Calculated properties

Within GGA-PBE, a thin film exposing the (11-20) face of TlPb (approximately 10 Å thick, {110} in cubic notation, with indium replacing the outermost lead) is found to have a work function of 3.69 eV.
Within PBE+rVV10L, the (001) Pt surface (Fm-3m, No. 225) (t_film = 11.9 Å) is found to have a work function of 5.78 eV. When Pt (Fm-3m) is measured, the work function is 5.65 eV (thermionic).
the (11-20) CuCrS2 surface (R3m, No. 160) (t_film = 6.9 Å) was studied in vdW-DF2, where its work function equals 5.00 eV.
Within GGA-PBE, the (11-20) TiWN surface (P3m1, No. 156) (t_film = 7.5 Å) is found to have a work function of 3.62 eV.
the (110) NbW2CrP2 surface (P4mm, No. 99) (t_film = 9.0 Å) was studied in r²SCAN (remark: doubtful), where its work function equals 4.72 eV.
Within revPBE+D3(BJ), the (001) BaSnGe2 surface (Cmcm, No. 63) (t_film = 10.4 Å) is found to have a work function of 3.53 eV.
A thin film exposing the (001) face of PdAu2 (thickness: approx. 12 Å) was studied in GGA-PBE, where its work function equals 5.14 eV.
the (100) Fe2Ni surface (C2/m, No. 12) (t_film = 6.1 Å) was studied in GGA-PBEsol, where its work function equals 5.02 eV.
Within GGA-PBEsol, the (101) TiSb2 surface (I4/mcm, No. 140) (t_film = 10.8 Å) is found to have a work function of 4.26 eV.
Within r²SCAN, the (001) Hf2Au surface (I4/mmm, No. 139) (t_film = 5.8 Å) is found to have a work function of 3.92 eV.
The (11-20) surface of NiCuAl3 (P3m1) (8.1 Å film) was studied in GGA-PBEsol, where its work function equals 4.70 eV.
the (11-20) Si2CGe surface (R3m, No. 160) (t_film = 6.8 Å) was studied in GGA-PBEsol, where its work function equals 4.51 eV.
the (100) YPt2Si2 surface (P4/nmm, No. 129) (t_film = 6.3 Å) was studied in rev-vdW-DF2, where its work function equals 4.61 eV.
The (110) surface of InLiO (P4/mmm) (10.7 Å film) was studied in GGA-PBE, where its work function equals 4.04 eV.
Within GGA-PBEsol, the (11-20) MgY2C2 surface (P-6m2, No. 187) (t_film = 3.7 Å) is found to have a work function of 3.07 eV.
the (11-20) AgCrTe2 surface (P-3m1, No. 164) (t_film = 6.3 Å) was studied in GGA-PBEsol, where its work function equals 4.79 eV.